NaZnSH (R-3m) by GGA-PBEsol -> ε(0) 9
HfTiMo2N4 (P2/m) by GGA-PBEsol -> bulk modulus B 323 GPa
BeHg$_{2}$Zn$_{2}$Se$_{5}$ (beryllium mercury zinc selenide) (I-4m2) by TASK -> m$_{e}$* 0.13 m_0
wurtzite BeTe by r²SCAN -> volume 23 Å^3/atom
HfTiSi$_{2}$O$_{8}$ (C222), -1.5% uniaxial strain parallel to [010] by r2SCAN+D3(BJ)-ATM -> strain energy 1.683 meV per atom, uniaxial stress (+ tensile, − compressive) -3.385 GPa
FrCdCl$_{3}$ (francium cadmium chloride) (P6$_{3}$/mmc) by HSE -> calculated direct gap E$_{g}$,dir 5.033 eV
YZrAu2Ge2 (P3m1) by GGA-PBEsol -> lowest optical-branch frequency at the BZ center (negative for an imaginary mode) 48.53 cm-1
HfMoN$_{2}$ (hafnium molybdenum nitride) (Pnnm) by PET-MAD-S 1.6 (machine-learned potential) -> volume 11 Å^3/atom
CsRbHCl (R3m), +1.6% biaxial strain parallel to (0001) by r²SCAN -> volume 35 Å^3/atom
HfIn (P4/nmm) by optPBE-vdW -> N(E) within ~0.2 eV of E$_{F}$ 0.693 states/eV per atom, average v$_{F}$ 4.191 10⁵ m/s
ScPdIn (Cmcm) by SevenNet-0 (machine-learned potential) (remark: without LO-TO splitting) -> top zone-centre optical mode 179 cm-1
Ga$_{4}$AsP$_{3}$ (Amm2) by HSE -> density 4.182 g/cm3, mean nearest-neighbor separation 2.370 angstrom, lattice parameter along the a axis 3.905 angstrom, unit-cell parameter b 9.487 angstrom, c-axis lattice parameter 9.576 angstrom, mean nearest-neighbour (NN) distance of arsenic for a coordination number of 4 2.438 angstrom
RbAlSi (rubidium aluminum silicide) (P6$_{3}$/mmc) by r²SCAN -> m$_{e}$* 0.26 m_0
Sr$_{3}$PCl$_{3}$ (Pm-3m) by GGA-PBEsol (remark: without LO-TO splitting) -> top zone-centre optical mode 226 cm-1
Sc8Zr2ZnHg (I4/mmm), +2% uniaxial strain along [110] by HSE -> calculated energy gap 0.0 eV
AlSe (R-3m) by GW (G₀W₀@r2SCAN) -> calculated energy gap 2.5 eV